First-principles data

We ran rev-vdW-DF2 on r2SCAN+rVV10 geometries on one Ar atom in Ga2O3 in non-crystalline form (one amorphous cell, at the diffusion path's bottleneck, nearest atom 1.81 Å from its center in the gas-free matrix, minimum penetrant–matrix distance Ar–O 2.50 Å) (remark: not checked against measurements; a learned potential made the glass; bonds of the glass change; what the saddle joins is unconfirmed; a lower path may be missing; the top is approximate, as no saddle converged) and found that its overall permeation barrier along the optimal minimum-energy path (MEP) through the glass, referenced to the isolated gas species is 5.37 eV and its Ea for diffusion (highest transition state on the easiest route through the glass vs. the most stable site) is 4.22 eV.
When interstitial Pt in zincblende ZnSe is calculated with r2SCAN with HSE06 band edges (remark: a lower state may be missing), the zero-phonon line (ZPL) for electron capture at q = +1 is 1.80 eV, the lattice relaxation energy for electron capture by the +1 charge state is 0.23 eV, the average phonon energy ⟨ħω⟩ for electron trapping at a defect of charge +1 is 26 meV, the lower bound to the Huang-Rhys S factor for electron capture at a centre in charge state +1 is 9.0, the classical ΔEb for nonradiative electron capture at charge +1 is 2.68 eV and the free-to-bound emission linewidth at 300 K (electron capture in charge state +1) is 0.27 eV.
We ran HISS on a Sb dopant on a La site in A-type La2O3 (μ_tot(q = -1) = 1 μB, μ_tot(q = -2) = 0 μB, q = -1 in a metastable atomic configuration) (remark: one charge is never the lowest (negative U); the host also self-traps holes; such values missed their lab check) and found that its emission FWHM at 0 K for hole capture in charge state -2 is 0.43 eV.
We ran HSE06 on r2SCAN geometries on a Ga atom (bonded to 4 O; to 5 O without the defect; 2.81 Å from the defect) at an O vacancy (charge +2; the missing O was bonded to 3 Ga; nearest metals Ga at 2.2 Å, Ga at 2.5 Å, Ga at 2.6 Å, Ga at 2.8 Å and Ga at 3.1 Å) in amorphous InGaO_x (In/Ga = 2/1) (remark: such values missed their lab check; a learned potential made the glass; the structure isn't a minimum in HSE06) and found that its C_Q (e²qQ/h) of ⁷¹Ga is 34.6 MHz.
When an Au dopant on a N site in orthorhombic MoN (Pnma, No. 62) (chemical-potential range limited by precipitation of the pure elements or by vacancies forming spontaneously, without other compounds as competing phases) is calculated with optB86b-vdW on r2SCAN geometries (remark: not checked against measurements; the perfect host can distort, which makes this less sure), the Au impurity formation energy in the Mo-rich limit, referenced to bulk Au is 5.94 eV and the Au impurity formation energy in the N-rich limit, referenced to bulk Au is 7.01 eV.
We ran harmonic transition-state theory on rev-vdW-DF2 on the reaction Ni(CH2CHCH2)(Cp)* → Ni(Cp)* + CH2CHCH2* on Al/Ni-terminated NiAl(110) precovered with 22.4 Ni per nm² (0.94 nm² cell) (remark: this method missed its lab check on clean surfaces' barriers; the surface itself rearranges; the layer rearranges into a higher form than its reference, and a lower one may exist; only an estimate, as no saddle converged; may be too fast, as any rise to the separated fragments isn't counted) and found that its log10 of the reaction probability per gas-surface collision at 300 °C is 0.0.
When the reaction CH3CH2I* → C2H5* + I* on Ir(111) precovered with 1.9 (EtCp) per nm² (1.61 nm² cell) is calculated with harmonic transition-state theory on r2SCAN+rVV10//rev-vdW-DF2 (remark: the same calculation in rev-vdW-DF2 missed its lab check on clean surfaces' barriers; further bonds break past the saddle), the log10 of the forward rate coefficient in s⁻¹ at 200 °C is 10.4, the log10 of the forward rate coefficient in s⁻¹ at 300 °C is 10.8, the log10 of the forward rate coefficient in s⁻¹ at 400 °C is 11.1 and the log10 of the reverse rate constant in s⁻¹ at 300 °C, per site at unit coverages is -1.9.
When O-vacancy defect near the interface between Al2O3 and In0.5Ga0.5As(110) (1.1 Å into the amorphous Al2O3 from interface 1, the upper (110) face of In0.5Ga0.5As against Al2O3, total charge +1, reaction: H in the O vacancy → the vacancy + H on a nearby anion) is calculated with r²SCAN (remark: one path at one site in one model; the reactants have a lower arrangement; not checked against measurements), the reaction energy ΔEr (EFS − EIS) is 1.08 eV.
We ran HSE06 (partly with r2SCAN force constants) + T-matrix on a Hf dopant on a B site in c-BN (defect charge of +1) (remark: not checked against measurements; the defect's scattering is probably a little low; a charged defect's resonance can depend on the cell's size; from a small supercell, whose images affect the defect strongly) and found that its frequency of the lowest phonon-scattering resonance, sharp or broad, determined from scattering phase shifts is 3.5 THz.
We ran LC-ωPBE-D3(BJ)/SMD//B3LYP-D4 on the aqueous cleavage of the Si-N bond of Si(OH)3-NHSi(OH)3 (a cluster model of silicon nitride) by water (helped by NH3) (3 further explicit waters, etchant at 1 mol/L, associative path) (remark: this method missed its lab check; ωB97M-V's Si-N barriers are far below those from measured etch rates) and found that its Δ‡G at 25 °C (greatest increase from the reactants or any preceding local minimum) is 54.8 kJ/mol and its log10 of the per-bond transition state theory rate in s⁻¹ at 25 °C in 1 M etchant is 3.2.
When an N atom (in C11H24N3Zr; bonded to H, 2 C and Zr; donating an H bond to O) of reacted ZrCp(NMe2)3 (turned into C11H24N3Zr (with H from the slab, on Hf and O)) on hydroxylated m-HfO2(001) slab with 7.6 bridge-bonded OH per nm² of surface (surface coverage 0.95 nm⁻²) is calculated with PBEsol ΔSCF on r2SCAN+rVV10 geometries (remark: not checked against measurements; other products may be lower), the N 1s CLS relative to gas-phase ZrCp(NMe2)3 reference (N bonded to 2 C and Zr, mean over 3 atoms) is 2.15 eV.
When an H atom (neighbours In at 1.76 Å (which has 5 O), Zn at 2.22 Å (5 O); nearest O at 2.57 and 2.79 Å) at an O vacancy holding two H (charge 0; as two H on metals; the missing O was bonded to 2 In and 2 Zn; nearest metals In at 2.0 Å, Zn at 2.0 Å, Zn at 2.2 Å, In at 2.7 Å and Ga at 3.3 Å) in amorphous InGaZnO4 generated with a cooling rate of 3 K/ps is calculated with HSE06 on r2SCAN geometries (remark: such values missed their lab check, which had only other elements; a learned potential made the glass), the ²H quadrupole coupling C_Q (eQV_zz/h) is 0.059 MHz and the ηQ is 0.15.
When intact adsorbed Si2Cl6 on NH2- and H-passivated Si(100)-2×1 (one of each per dimer, NH2 lining one side of the row and H the other) (surface coverage 0.85 nm⁻²) is calculated with r2SCAN on r2SCAN+rVV10 geometries, the change in the vacuum energy level from the adsorbate-free to the adsorbate-covered surface is 1.34 eV.
We ran LAK on r2SCAN geometries on InGaZnO4 (R3m) with Ta on 11.1% of the Ga sites (1.4×10²¹ cm⁻³) (crystal with Ga and Zn in separate layers, periodic array of neutral dopants, at the undoped r2SCAN lattice, site symmetry m, no spin-orbit coupling) (remark: the same calculation in HSE06 missed its lab check; another form is close in energy, and other methods may prefer it) and found that its EF − E_VBM is 3.849 eV, its optical band gap widening is 1.874 eV, its electron optical mass is 0.642 m_0 and its plasma energy Ep without background dielectric screening is 2.42 eV.
We ran r²SCAN on a Ca dopant on a Ga site paired with a B dopant on a Ga site in wurtzite GaN (most stable geometry for each charge state) (remark: not checked against measurements) and found that its V_rel (q = 0) is 4.7 Å3, its biaxial strain coefficient of the formation energy, (001) plane, tensile strain positive, charge state q = 0 is -155 meV/%, its dE_f/dε for uniaxial stress ∥ [100] (ε > 0 in tension, q = 0, min. over orientations) is -95 meV/% and its highest slope of formation energy vs. tensile strain among defect orientations, uniaxial stress along [100], charge 0 is 33 meV/%.
We ran r2SCAN+rVV10 on the reaction Si-O + NH3 → Si-NH2 + H-O of one molecule with one Si-O bond in ZrSiO4 in non-crystalline form (one typical site, d(Si–O) = 1.64 Å, ∠Si–O–Si = 120°, attacked Si coordination 4 O, leaving O coordination 2 Si, molecule not yet present) (remark: a learned potential made the glass) and found that its attacked-Si Bader charge is 3.25 e and its Bader charge on the leaving O atom is -1.62 e.